r2SCAN on HSE06 geometries predicts that an indium vacancy paired with a magnesium substitutional on indium in bixbyite indium oxide (Ia-3, cubic) (charge -1, spin 1/2, on the In site with 6 O at a mean 2.18 Å and the In site with 6 O at a mean 2.19 Å, about C1 symmetry, nucleus: O with 4 In at 2.16 to 2.26 Å, 3.61 Å from the atom with the most spin) has a ¹⁷O C_Q of -1.28 MHz and a Voronoi atomic spin population ρ of 0.020 electrons. r2SCAN+rVV10 gives SiMe3(NHSiMe3) adsorbed on fluorinated monoclinic HfO2(001), with 7.6 bridging F per nm² (coverage 0.95 per nm², intact) (remark: one of several forms of this termination; the surface is metastable, as it has a lower form) a net atoms-in-molecules (Bader) charge on the adsorbate of 0.10 e and a vacuum-level change caused by the adsorbate of -0.76 eV. LDA gives cerium-doped Hf0.5Zr0.5O2 in the polar Pca2_1 phase, Ce on 6.25% of cation sites ((001) film at +2% biaxial strain, one quasi-random Hf15Zr15Ce2O64 cell, uniform polarization reversal with the polar and spacer layers swapping roles) (remark: the same calculation in r2SCAN+rVV10 missed its lab check; real films switch at far lower fields) a homogeneous-switching coercive field from the path's steepest slope, forward of 22.3 MV/cm and a theoretical intrinsic coercivity from the steepest slope of the polarization-reversal path, backward of 25.3 MV/cm. HSE06 on r2SCAN geometries predicts that a Zn atom (neighbours O at 1.86, 1.92 and 1.97 Å; nearest metal Zn at 2.84 Å; 1.97 Å from the defect) at an O vacancy (charge +1; the missing O was bonded to 1 Ga and 3 Zn; nearest metals Zn at 1.9 Å, Zn at 2.0 Å, Zn at 2.1 Å, Ga at 2.1 Å and Ga at 3.2 Å) in amorphous Ga-Zn oxide (Ga:Zn = 1:1) (remark: not checked against measurements; a learned potential made the glass; the isotropic part lacks core polarization; this form is never the stable one in HSE06) has an isotropic part of the ⁶⁷Zn hyperfine interaction of 45.5 MHz, a principal value of A(⁶⁷Zn) with the smallest magnitude of 39.8 MHz, an intermediate-magnitude principal component of the zinc-67 hyperfine interaction of 42.6 MHz and a ⁶⁷Zn hyperfine coupling A_zz (largest-magnitude principal value) of 54.0 MHz.